First-principles data

DFT (r2SCAN) predicts that monoclinic FeCo₃B₄ (space group Pm) has a 44 component of the elastic stiffness tensor in Voigt notation of 184 GPa, a 55 component of the elastic stiffness tensor in Voigt notation of 151 GPa, a 66 component of the elastic stiffness tensor in Voigt notation of 211 GPa, a 15 component of the elastic stiffness tensor in Voigt notation of 12.3 GPa, a 25 component of the elastic stiffness tensor in Voigt notation of 11.2 GPa and a 35 component of the elastic stiffness tensor in Voigt notation of 14.3 GPa.

DFT (r2SCAN) predicts that orthorhombic TaRuSi (space group Pnma) has a 11 component of the elastic stiffness tensor in Voigt notation of 403 GPa, a 12 component of the elastic stiffness tensor in Voigt notation of 196 GPa, a 13 component of the elastic stiffness tensor in Voigt notation of 165 GPa, a 22 component of the elastic stiffness tensor in Voigt notation of 354 GPa, a 23 component of the elastic stiffness tensor in Voigt notation of 210 GPa and a 33 component of the elastic stiffness tensor in Voigt notation of 446 GPa.

DFT (r2SCAN) predicts that monoclinic Sr₂YHfO₆ (space group P2₁/c) has a 44 component of the elastic stiffness tensor in Voigt notation of 61.1 GPa, a 55 component of the elastic stiffness tensor in Voigt notation of 52.2 GPa, a 66 component of the elastic stiffness tensor in Voigt notation of 66.4 GPa, a 15 component of the elastic stiffness tensor in Voigt notation of -1.3 GPa, a 25 component of the elastic stiffness tensor in Voigt notation of 7.0 GPa and a 35 component of the elastic stiffness tensor in Voigt notation of -5.9 GPa.

DFT (r2SCAN) gives tetragonal FeCoPd₆ (space group P4/mmm) a 11 component of the elastic stiffness tensor in Voigt notation of 230 GPa, a 12 component of the elastic stiffness tensor in Voigt notation of 164 GPa, a 13 component of the elastic stiffness tensor in Voigt notation of 152 GPa, a 33 component of the elastic stiffness tensor in Voigt notation of 238 GPa, a 44 component of the elastic stiffness tensor in Voigt notation of 85.7 GPa and a 66 component of the elastic stiffness tensor in Voigt notation of 97.4 GPa.

DFT (r2SCAN) predicts that orthorhombic Pd₂NiGa (space group Fmmm) has a 44 component of the elastic stiffness tensor in Voigt notation of 49.1 GPa, a 55 component of the elastic stiffness tensor in Voigt notation of 80.8 GPa and a 66 component of the elastic stiffness tensor in Voigt notation of 82.3 GPa.

DFT (r2SCAN) gives tetragonal La₂Rh₄Ge₃As (space group P-4m2) a 11 component of the elastic stiffness tensor in Voigt notation of 213 GPa, a 12 component of the elastic stiffness tensor in Voigt notation of 94.6 GPa, a 13 component of the elastic stiffness tensor in Voigt notation of 112 GPa, a 33 component of the elastic stiffness tensor in Voigt notation of 198 GPa, a 44 component of the elastic stiffness tensor in Voigt notation of 61.0 GPa and a 66 component of the elastic stiffness tensor in Voigt notation of 44.9 GPa.

DFT (r2SCAN) gives hexagonal ThRu₃Si₂ (space group P6/mmm) a 11 component of the elastic stiffness tensor in Voigt notation of 340 GPa, a 12 component of the elastic stiffness tensor in Voigt notation of 96.1 GPa, a 13 component of the elastic stiffness tensor in Voigt notation of 175 GPa, a 33 component of the elastic stiffness tensor in Voigt notation of 297 GPa and a 44 component of the elastic stiffness tensor in Voigt notation of 108 GPa.

r²SCAN+rVV10 predicts that rhombohedral La₅Y₃Sb₈ (space group R-3m) has a 11 component of the elastic stiffness tensor in Voigt notation of 104 GPa, a 12 component of the elastic stiffness tensor in Voigt notation of 30.7 GPa, a 13 component of the elastic stiffness tensor in Voigt notation of 44.4 GPa, a 33 component of the elastic stiffness tensor in Voigt notation of 90.7 GPa, a 44 component of the elastic stiffness tensor in Voigt notation of 50.5 GPa and a 14 component of the elastic stiffness tensor in Voigt notation of -19.4 GPa.

DFT (r2SCAN) predicts that Pr5Si3 (space group I4/mcm) has a 11 component of the elastic stiffness tensor in Voigt notation of 120 GPa, a 12 component of the elastic stiffness tensor in Voigt notation of 40.5 GPa, a 13 component of the elastic stiffness tensor in Voigt notation of 37.9 GPa, a 33 component of the elastic stiffness tensor in Voigt notation of 71.7 GPa, a 44 component of the elastic stiffness tensor in Voigt notation of 31.3 GPa and a 66 component of the elastic stiffness tensor in Voigt notation of 36.0 GPa.

r²SCAN+rVV10 gives monoclinic C₁₂H₆CdF₂N₂O₄ (space group C2/c) (remark: elastically unstable) a 46 component of the elastic stiffness tensor in Voigt notation of -1.5 GPa.

r²SCAN+rVV10 predicts that triclinic C₁₃H₁₆F₃NO (space group P-1) has a 24 component of the elastic stiffness tensor in Voigt notation of -2.6 GPa, a 25 component of the elastic stiffness tensor in Voigt notation of -1.3 GPa, a 26 component of the elastic stiffness tensor in Voigt notation of -1.0 GPa, a 34 component of the elastic stiffness tensor in Voigt notation of -2.0 GPa, a 35 component of the elastic stiffness tensor in Voigt notation of -1.8 GPa and a 36 component of the elastic stiffness tensor in Voigt notation of -0.1 GPa.

DFT (r2SCAN) predicts that orthorhombic BaPd₂Sn₅ (space group Immm) (remark: elastically unstable) has a 11 component of the elastic stiffness tensor in Voigt notation of 78.7 GPa, a 12 component of the elastic stiffness tensor in Voigt notation of 52.3 GPa, a 13 component of the elastic stiffness tensor in Voigt notation of 41.9 GPa, a 22 component of the elastic stiffness tensor in Voigt notation of 94.9 GPa, a 23 component of the elastic stiffness tensor in Voigt notation of 51.6 GPa and a 33 component of the elastic stiffness tensor in Voigt notation of 54.5 GPa.

DFT (r2SCAN) predicts that LaZr2Sn (space group Cmcm) has a 11 component of the elastic stiffness tensor in Voigt notation of 96.2 GPa, a 12 component of the elastic stiffness tensor in Voigt notation of 44.9 GPa, a 13 component of the elastic stiffness tensor in Voigt notation of 56.1 GPa, a 22 component of the elastic stiffness tensor in Voigt notation of 122 GPa, a 23 component of the elastic stiffness tensor in Voigt notation of 43.7 GPa and a 33 component of the elastic stiffness tensor in Voigt notation of 93.7 GPa.

DFT (r2SCAN) predicts that rhombohedral Ba₂CaPd₉ (space group R-3m) has a 11 component of the elastic stiffness tensor in Voigt notation of 140 GPa, a 12 component of the elastic stiffness tensor in Voigt notation of 81.3 GPa, a 13 component of the elastic stiffness tensor in Voigt notation of 72.0 GPa, a 33 component of the elastic stiffness tensor in Voigt notation of 148 GPa, a 44 component of the elastic stiffness tensor in Voigt notation of 31.2 GPa and a 14 component of the elastic stiffness tensor in Voigt notation of 6.3 GPa.

DFT (r2SCAN) gives tetragonal CuScTeO₆ (space group P4₂nm) a 11 component of the elastic stiffness tensor in Voigt notation of 236 GPa, a 12 component of the elastic stiffness tensor in Voigt notation of 156 GPa, a 13 component of the elastic stiffness tensor in Voigt notation of 124 GPa, a 33 component of the elastic stiffness tensor in Voigt notation of 371 GPa, a 44 component of the elastic stiffness tensor in Voigt notation of 91.1 GPa and a 66 component of the elastic stiffness tensor in Voigt notation of 167 GPa.

DFT (r2SCAN) gives orthorhombic TiCu₄Zn (space group Pmmm) a 11 component of the elastic stiffness tensor in Voigt notation of 214 GPa, a 12 component of the elastic stiffness tensor in Voigt notation of 138 GPa, a 13 component of the elastic stiffness tensor in Voigt notation of 75.8 GPa, a 22 component of the elastic stiffness tensor in Voigt notation of 174 GPa, a 23 component of the elastic stiffness tensor in Voigt notation of 136 GPa and a 33 component of the elastic stiffness tensor in Voigt notation of 216 GPa.

DFT (r2SCAN) gives tetragonal SrRhCuSb₂ (space group P4/nmm) a 11 component of the elastic stiffness tensor in Voigt notation of 120 GPa, a 12 component of the elastic stiffness tensor in Voigt notation of 55.8 GPa, a 13 component of the elastic stiffness tensor in Voigt notation of 65.8 GPa, a 33 component of the elastic stiffness tensor in Voigt notation of 126 GPa and a 66 component of the elastic stiffness tensor in Voigt notation of 27.9 GPa.

r²SCAN+rVV10 gives KHSO5·H2O (space group C2/c) a 46 component of the elastic stiffness tensor in Voigt notation of -2.5 GPa.

DFT (r2SCAN) gives SrZn2P2 (space group I4/mmm) a 11 component of the elastic stiffness tensor in Voigt notation of 157 GPa, a 12 component of the elastic stiffness tensor in Voigt notation of 15.0 GPa, a 13 component of the elastic stiffness tensor in Voigt notation of 26.9 GPa, a 33 component of the elastic stiffness tensor in Voigt notation of 119 GPa, a 44 component of the elastic stiffness tensor in Voigt notation of 7.1 GPa and a 66 component of the elastic stiffness tensor in Voigt notation of 20.0 GPa.

DFT (r2SCAN) predicts that orthorhombic Ti₅CN₄ (space group Immm) has a 11 component of the elastic stiffness tensor in Voigt notation of 557 GPa, a 12 component of the elastic stiffness tensor in Voigt notation of 135 GPa, a 13 component of the elastic stiffness tensor in Voigt notation of 177 GPa, a 22 component of the elastic stiffness tensor in Voigt notation of 605 GPa, a 23 component of the elastic stiffness tensor in Voigt notation of 135 GPa and a 33 component of the elastic stiffness tensor in Voigt notation of 557 GPa.

DFT (r2SCAN) predicts that monoclinic Y₆GeAs₂S₃ (space group C2/m) has a 11 component of the elastic stiffness tensor in Voigt notation of 187 GPa, a 12 component of the elastic stiffness tensor in Voigt notation of 31.6 GPa, a 13 component of the elastic stiffness tensor in Voigt notation of 32.0 GPa, a 22 component of the elastic stiffness tensor in Voigt notation of 158 GPa, a 23 component of the elastic stiffness tensor in Voigt notation of 66.7 GPa and a 33 component of the elastic stiffness tensor in Voigt notation of 154 GPa.

DFT (r2SCAN) predicts that triclinic SrCu(CO₃)₂ (space group P-1) has a 45 component of the elastic stiffness tensor in Voigt notation of 2.9 GPa, a 46 component of the elastic stiffness tensor in Voigt notation of 2.8 GPa and a 56 component of the elastic stiffness tensor in Voigt notation of 24.5 GPa.

DFT (r2SCAN) predicts that tetragonal MnCoGe₄ (space group I4/m) has a 16 component of the elastic stiffness tensor in Voigt notation of 5.5 GPa.

DFT (r2SCAN) predicts that TiPd5Al4 (space group P4/mmm) has a 11 component of the elastic stiffness tensor in Voigt notation of 208 GPa, a 12 component of the elastic stiffness tensor in Voigt notation of 147 GPa, a 13 component of the elastic stiffness tensor in Voigt notation of 148 GPa, a 33 component of the elastic stiffness tensor in Voigt notation of 215 GPa, a 44 component of the elastic stiffness tensor in Voigt notation of 90.9 GPa and a 66 component of the elastic stiffness tensor in Voigt notation of 81.3 GPa.

r²SCAN+rVV10 gives monoclinic YBiSe₃ (space group P2₁/m) a 46 component of the elastic stiffness tensor in Voigt notation of 5.7 GPa.

DFT (r2SCAN) gives triclinic Na₄TeO₅ (space group P-1) a 45 component of the elastic stiffness tensor in Voigt notation of 9.4 GPa, a 46 component of the elastic stiffness tensor in Voigt notation of -1.7 GPa and a 56 component of the elastic stiffness tensor in Voigt notation of -1.6 GPa.

r²SCAN+U gives orthorhombic Ca₂VO₃ (space group Immm) a 11 component of the elastic stiffness tensor in Voigt notation of 254 GPa, a 12 component of the elastic stiffness tensor in Voigt notation of 57.2 GPa, a 13 component of the elastic stiffness tensor in Voigt notation of 95.2 GPa, a 22 component of the elastic stiffness tensor in Voigt notation of 284 GPa, a 23 component of the elastic stiffness tensor in Voigt notation of 58.6 GPa and a 33 component of the elastic stiffness tensor in Voigt notation of 245 GPa.

DFT (r2SCAN) gives BaCaGe (space group Pnma) a 11 component of the elastic stiffness tensor in Voigt notation of 58.4 GPa, a 12 component of the elastic stiffness tensor in Voigt notation of 15.0 GPa, a 13 component of the elastic stiffness tensor in Voigt notation of 23.6 GPa, a 22 component of the elastic stiffness tensor in Voigt notation of 61.4 GPa, a 23 component of the elastic stiffness tensor in Voigt notation of 23.9 GPa and a 33 component of the elastic stiffness tensor in Voigt notation of 46.0 GPa.

DFT (r2SCAN) gives Mo5Pt3 (space group Cmmm) a 44 component of the elastic stiffness tensor in Voigt notation of 178 GPa, a 55 component of the elastic stiffness tensor in Voigt notation of 230 GPa and a 66 component of the elastic stiffness tensor in Voigt notation of 184 GPa.

r²SCAN+rVV10 predicts that CoPt2Se6 (space group C2/m) (remark: elastically unstable) has a 11 component of the elastic stiffness tensor in Voigt notation of 61.6 GPa, a 12 component of the elastic stiffness tensor in Voigt notation of 23.2 GPa, a 13 component of the elastic stiffness tensor in Voigt notation of 24.8 GPa, a 22 component of the elastic stiffness tensor in Voigt notation of 133 GPa, a 23 component of the elastic stiffness tensor in Voigt notation of 58.2 GPa and a 33 component of the elastic stiffness tensor in Voigt notation of 128 GPa.

DFT (r2SCAN) gives rhombohedral magnesium carbodiimide (MgCN₂) (space group R-3m) a 11 component of the elastic stiffness tensor in Voigt notation of 156 GPa, a 12 component of the elastic stiffness tensor in Voigt notation of 46.0 GPa, a 13 component of the elastic stiffness tensor in Voigt notation of 58.7 GPa, a 33 component of the elastic stiffness tensor in Voigt notation of 402 GPa, a 44 component of the elastic stiffness tensor in Voigt notation of 5.5 GPa and a 14 component of the elastic stiffness tensor in Voigt notation of -4.4 GPa.

r²SCAN+rVV10 gives orthorhombic LaInTe₂ (space group Amm2) a 11 component of the elastic stiffness tensor in Voigt notation of 84.4 GPa, a 12 component of the elastic stiffness tensor in Voigt notation of 40.9 GPa, a 13 component of the elastic stiffness tensor in Voigt notation of 30.1 GPa, a 22 component of the elastic stiffness tensor in Voigt notation of 89.5 GPa, a 23 component of the elastic stiffness tensor in Voigt notation of 25.5 GPa and a 33 component of the elastic stiffness tensor in Voigt notation of 100 GPa.